compound & symmetry & method & computed E$_g$^dir [eV] \\
\hline
sodium barium lanthanum bromide NaBaLaBr$_6$ & #143 & HSE03 & 4.932 \\